Calculated properties

1. 4Hb-tantalum disulfide in P63/mmc, +1.5% (0001) biaxial strain: r2SCAN+D3(BJ) out-of-plane strain ε_⊥ for the (0001) orientation -0.597 %
2. AlGa in R-3m, -0.5% biaxial strain in the (0001) plane: DFT-r2SCAN (remark: doubtful: the k-mesh, or the interpolation on it, may be too coarse) lattice parameter c 13.40 Å, calculated density 4.882 g/cm3, mean distance to the closest neighbouring atom 2.797 Å, shortest Ga–X distance (X in the first shell) 2.797 Å, out-of-plane strain ε_⊥ for the (0001) orientation 0.313 %
3. C15H26O3S in P1, under an applied pressure of 0.5 GPa: sX-LDA calculated electronic band gap 5.42 eV
4. GaAlS3 in Cmc21, -2.25% (010) biaxial strain: rev-vdW-DF2 calculated electronic band gap 2.55 eV
5. ZnMn2GeO6 in R3: DFT-r2SCAN calculated electronic band gap 0.96 eV
6. PNO2F6 in C2/m, -2% (001) biaxial strain: HSE06+D3 mean atomic volume 11.9 Å³ per atom
7. Au4Cu3Zn in I4/mmm: MS-B86bl DOS within ~0.2 eV of E_F 0.306 states/eV per atom
8. CdMgSeTe in Pmn21, using the HgMgSeTe cell parameters: DFT-HSE06 calculated minimum direct band gap 1.967 eV, direction-averaged hole mass m_h (harmonic mean) 0.491 m0
9. TaTi2C in Cmmm, using the HfTi2C cell parameters: WC calculated electronic band gap 0.00 eV
10. CoPtCu5 in Cm, +2% (001) biaxial strain: PET-OMat-S (machine-learned potential) E_strained − E_unstrained 7.195 meV per atom, average in-plane stress (tensile positive) 4.612 GPa
11. TlGaSeTe in P-6m2: HSE06+D3(BJ) calculated minimum direct band gap 0.267 eV
12. PbHg2MgTe4 in R3m: DFT-PBEsol mean atomic volume 36.9 Å³ per atom
13. SiNi3Ge2 in P3m1: PET-OMat-S (machine-learned potential) B_0 113 GPa
14. ZrCrIr6 in P4/mmm: MACE-MPA-0 (machine-learned potential) elastic constant C44 220.1 GPa, Poisson's ratio ν_H in the Hill approximation 0.254, longitudinal sound velocity v_l (polycrystalline) 5.425 km/s, polycrystalline shear wave velocity 3.115 km/s, Debye temperature Θ_D from the average sound velocity 417.3 K
15. delafossite PdCoO2 in R-3m: optB86b-vdW DOS within ~0.2 eV of E_F 0.167 states/eV per atom, Fermi-surface average of v_F 5.132 10⁵ m/s
16. Mg4SiGeO8 in F-43m, +0.75% biaxial strain in the (001) plane: HSE06+BSE 589 nm refractive index with excitonic contributions included 1.789
17. Ru3Ir4Co in Amm2: DFT-r2SCAN (remark: doubtful: the cells may be in different spin or electronic states, so their differences needn't come from the stated change) DOS within ~0.2 eV of E_F 1.027 states/eV per atom
18. MoAsP in Pca21, +2% biaxial strain in the (001) plane: DFT-r2SCAN mean atomic volume 16.3 Å³ per atom
19. MgHg4STe4 in I-4m2: DFT-r2SCAN frequency of the lowest Γ-point optical mode (negative values denote imaginary frequencies) 10.10 1/cm
20. Ta2NbC3 in Cmcm: DFT-r2SCAN a-axis lattice constant 4.466 Å, b-axis length 13.46 Å, lattice parameter c 4.466 Å, calculated density 12.15 g/cm3, mean distance to the closest neighbouring atom 2.226 Å
21. NiTe2 in Pa-3, on the lattice of PdTe2: DFT-r2SCAN longitudinal sound velocity v_l (polycrystalline) 2.864 km/s, polycrystalline shear wave velocity 1.534 km/s, Debye temperature Θ_D from the average sound velocity 174.9 K
22. MgSc2HfN4 in P2/m: SOGGA calculated electronic band gap 0.00 eV
23. Pd5Cu4 in I4/mmm, +2% (100) biaxial strain: DFT-r2SCAN lattice parameter c 3.774 Å, calculated density 10.52 g/cm3, mean distance to the closest neighbouring atom 2.640 Å, shortest Pd–X distance (X in the first shell) 2.616 Å, d_max from Pd to its first coordination shell 2.871 Å, out-of-plane strain ε_⊥ for the (100) orientation -1.833 %
24. In2Se in P-3m1: N12-SX calculated electronic band gap 0.00 eV